Calculated properties

Compound & Symmetry & System & Functional & Remark & Result \\
\hline
the reactant complex of the gas-phase protolysis CoCl2 + H2O2 → Co(OOH)Cl + HCl & - & quartet & ωB97X-D3(BJ) & - & H-Cl bond distance (bond that forms during the reaction) 2.27 Å; Mayer bond order of the H–Cl bond formed in the reaction 0.10 \\
amorphous In-Ga-Zn oxide (In:Ga:Zn = 2:3:1) & - & Ga atom (bonded to 4 O; 2.83 Å from the defect) at an O vacancy (charge +2; the missing O was bonded to 2 In and 1 Ga; nearest metals In at 1.7 Å, Ga at 2.1 Å, In at 2.5 Å, Ga at 2.8 Å and Zn at 3.0 Å) & r2SCAN & such values missed their lab check; a learned potential made the glass; includes a lasting rearrangement of the glass & ⁷¹Ga QCC (C_Q) 6.0 MHz; electric-field-gradient (EFG) asymmetry η 0.51 \\
Be atom occupying an Ru site in amorphous Ru50Zr50 & - & mean value over the sites sampled & r2SCAN & not checked against measurements; a learned potential made the glass; sites were chosen for an easy hop of the host's atom & binding energy to a neighboring Ru vacancy (positive = attractive) -0.19 eV; migration barrier into a neighboring Ru vacancy 1.40 eV \\
the reaction Pt(CH3)3Cp(g) + 8 N2H4(g) → Pt(s) + 8 HCN(g) + 7 H2(g) + 8 NH3(g) & - & - & optB88-vdW//rev-vdW-DF2 & this method missed its lab check, putting depositions too far uphill & reaction energy without zero-point or thermal corrections 0.41 eV; Gibbs free energy change at 200 °C for gaseous reactants and products each at 1 bar -11.24 eV; Gibbs free energy change at 300 °C for gaseous reactants and products each at 1 bar -13.19 eV; Gibbs free energy change at 400 °C for gaseous reactants and products each at 1 bar -15.16 eV \\
pristine α-Al2O3(0001) & - & Cl atom (bonded to Al of the surface) of the adsorbed product of the step SiCl3* → SiCl2* + Cl* (earlier: Si2Cl6 dissociates at its bond to SiCl3; SiCl3 = trichlorosilyl), 0.73 nm⁻² coverage & r²SCAN ΔSCF on r²SCAN+rVV10 geometries & its lab check passed, but had no case like this; the product may have lower forms & Cl 2p3/2 BE (vs. E_vac of the adsorbate-free surface, one-point calibration to experiment) 203.66 eV \\
bare WC(0001), ending in W & - & ordered monolayer of the thiol C10H5F17S (R-SH → RS* + ½ H2, R = 1H,1H,2H,2H-perfluorodecyl), molecules packed at 2.28 per nm², 1 to a cell & rev-vdW-DF2 & this kind of calculation missed its lab check; such tilts were far too large & polar angle of the tail axis measured from the substrate normal 57 degrees \\
Ge(110) slab with H atoms on the remaining surface sites & - & gain peak (mostly the antisymmetric B-H stretch of BH2 bonded to Ge) in the infrared difference spectrum (after less before, reacting groups only, field normal to the surface, 20 cm-1 line width) of the step BH3(g) → BH2* + H* (at two bonded surface atoms (bare Ge and bare Ge)), slab model with a cell area of 1.4 nm² & r²SCAN+rVV10 & not checked against measurements; the product may have lower forms & IR intensity gain per cell, expressed as a single line of equal peak height 3.3 km/mol \\
bare TiSi2 (001) substrate (C54 phase) & - & surface Ti atom (bonded to 8 Si, and to I of the adsorbate; level with the adsorbate-free surface's top heavy atom; one of 2 alike) beside intact adsorbed TiI4, 0.64 nm⁻² coverage & r²SCAN on r²SCAN+rVV10 geometries & the thin slab distorts; the surface is metastable, as it has a lower form; partly dissociated, with a bond stretched by over 18% & Ti Bader charge (ground state) 1.28 e; final-state Bader charge of Ti, including the core-hole charge 0.88 e \\
bare Ta(110) substrate & - & ordered monolayer of the alkyne C20H38 (R-C≡CH → RCC* + ½ H2, R = octadecyl) & rev-vdW-DF2 & this kind of calculation missed its lab check & grafting density giving the lowest per-molecule energy (of 3.72, 4.35 and 5.21) 3.72 molecules/nm² \\
a-La2Si2O7 & - & reaction La-O + HBr → La-Br + H-O of one molecule with one La-O bond, site-averaged over 3 representative bonds & r²SCAN+rVV10 & this method missed its lab check on reaction energies; a learned potential made the glass; the search is unsure in glasses with a metal; at some sites the attacked bond doesn't fully break; at some sites it includes a lasting rearrangement of the glass & energy of the product minus that of the free molecule plus the empty glass 0.23 eV \\
a-In–Ga–Zn–O with cation ratio In:Ga:Zn = 10:1:1 & - & In atom (bonded to 4 O; to 5 O without the defect; 2.50 Å from the defect) at an O vacancy (charge 0; the missing O was bonded to 4 In; nearest metals In at 1.4 Å, In at 2.1 Å, In at 2.2 Å, In at 2.5 Å and In at 3.8 Å) & r2SCAN & not checked against measurements; a learned potential made the glass; it may ionize in a larger cell; with the core hole its sign may differ & In 1s BE shift (initial state only) vs. mean In BE of the defect-free film 0.45 eV; defect-induced initial-state shift in the In 1s binding energy of the same atom 0.36 eV \\
amorphous Ga2O3 & - & Ga atom (bonded to 4 O; 3.86 Å from the defect) at an O vacancy (charge 0; the missing O was bonded to 3 Ga; nearest metals Ga at 1.4 Å, Ga at 1.5 Å, Ga at 2.3 Å, Ga at 3.3 Å and Ga at 3.3 Å) & r2SCAN & such values missed their lab check; a learned potential made the glass & ⁷¹Ga QCC (C_Q) -19.9 MHz; electric-field-gradient (EFG) asymmetry η 0.14 \\
Cr single atom + V_S(top) in free-standing 1T-ZrS2 monolayer & - & - & rev-vdW-DF2 on r²SCAN+rVV10 geometries & the same calculation in r2SCAN+rVV10 missed its lab check & transition-state energy relative to the isolated atom, for passage through the sheet -1.07 eV; energy change from an adatom on the pristine sheet to the most stable site -0.08 eV; transition-state energy of through-layer migration, adatom on the pristine layer as reference 1.94 eV \\
α-cristobalite SiO2(101) with single silanols (one OH per surface Si) at 4.9 per nm² & - & reaction O-Fe(iPr-amd)* + H2S → O-Fe(SH)* + HiPr-amd (co-reactant's ligand exchange; following O-H* + Fe(iPr-amd)2 → O-Fe(iPr-amd)* + HiPr-amd; the grafted Fe is bonded to one O and one OH of the surface; iPr-amd = N,N'-diisopropylacetamidinato), 1.63 nm² simulation cell & transition-state theory on ωB97M-V//r²SCAN+rVV10 & r2SCAN+rVV10 missed its lab check on barriers; the products lie above the transition state & log10[k(400 °C)/s⁻¹], starting from the adsorbed state 10.6 \\
first intermediate in the aqueous cleavage of the Si-N bond of SiF2-NH in the ring SiF2NH(SiH2NH)3 (a cluster model of silicon nitride) by water (helped by H3PO4) & - & 3 further explicit waters, etchant at 1 mol/L, associative path; at this point: adduct & ωB97M-V/SMD//B3LYP-D4 & - & Si–N(leaving group) Wiberg bond index 0.76; q_IAO(central Si) 1.87 e; IAO charge on the leaving N -1.19 e; Wiberg bond index of the newly formed Si–O bond 0.45 \\
monoclinic ZrO2 & P21/c & Cl on O's site next to La on Zr's site, in its lowest form at each charge & DD-r²SCAN & not checked against measurements & V_rel (q = 0) 13.9 Å³; strain derivative of the formation energy in charge state 0 under tensile biaxial strain in the (001) plane -471 meV/%; strain derivative of the defect formation energy under uniaxial tension along [100], charge state 0 -60 meV/% \\
gaseous VEt4 & - & name: tetraethylvanadium & ωB97M-V without VV10//ωB97X-D3(BJ) & not checked against measurements & isotropic static electronic polarizability 22.0 Å³ \\
O-site vacancy in amorphous quaternary In–Ga–Zn–O, In:Ga:Zn = 1:4:1 & - & S6 (174-atom structural model) & DD-PBE0 + transition-state theory with r²SCAN prefactors & a learned potential made the glass; not checked against measurements; corrected for the glass's own relaxation & log₁₀(D / cm² s⁻¹) at 100 °C for E_F = E_CBM, including trapping at q = 0 -44.6 \\
Ga7AlAs8 & F-43m & Ru on the Al site, chemically ordered alloy & r2SCAN & - & nearest-neighbour Ru–As distance, charge state +1 2.38 Å; magnitude of the Ru displacement from its lattice site for defect charge +1 0.04 Å; nearest-neighbour Ru–As distance, charge state 0 2.38 Å; magnitude of the Ru displacement from its lattice site for defect charge 0 0.03 Å \\
decomposition of surface-bound (CH3)3CNH2 to surface-bound CH3C(CH2)(CH3)NH2 and H on Ru(0001) with 11.8 coadsorbed F atoms per nm² & - & periodic surface cell of 1.02 square nanometres & harmonic transition-state theory on optB88-vdW//rev-vdW-DF2 & the same calculation in rev-vdW-DF2 missed its lab check on clean surfaces' barriers; the barrier may be too high, as the path starts above the reactants' lowest state; any barrier to entering the layer is left out; may be too fast, as any rise to the separated fragments isn't counted & log10 of the unblocked reaction probability per gas-surface encounter at 300 °C (no blocking by the layer) -1.3 \\
short-circuited capacitor of tetragonal P4mm PbZr0.5Ti0.5O3(001) with Co-terminated CoAl(001) electrodes & - & 17 cation planes thick, ending in (Zr,Ti)O2, ordered alloy, CsCl-type CoAl strained to fit the film, abrupt single-domain model & RPBE on r²SCAN+rVV10 geometries & not checked against measurements; sensitive to spin; a band edge is near the Fermi level in r2SCAN+rVV10, so carriers may spill into the film & out-of-plane internal field E_int in the film (positive if parallel to the polarization) -3.5 MV/cm \\
Ta2C & P-3m1 & Fe diffusing interstitially & RPBE on r²SCAN geometries & not checked against measurements & migration barrier within the (001) plane 2.58 eV; upper bound on the migration barrier for three-dimensional diffusion 3.61 eV; solution energy at the highest saddle point, relative to bulk Fe 6.77 eV \\
ZrSiO4 & I4_1/amd & Al on the Si site, total magnetic moment 2 μB for q = +1 and 1 μB for q = 0 & DD-r²SCAN & the same atoms are lower as another defect & ΔQ (+1/0) 2.49 amu^½ Å; maximum atomic displacement between charge states +1 and 0 0.19 Å \\
solid SnF4 & I4/mmm & etch reaction SnF4(s) + 4 H2O(g) → Sn(OH)4(g) + 4 HF(g) & HSE06-D3(BJ)//r²SCAN+rVV10 & only r2SCAN+rVV10 has a lab check's verdict & ΔE_rxn per atom removed (overall reaction) 2.74 eV \\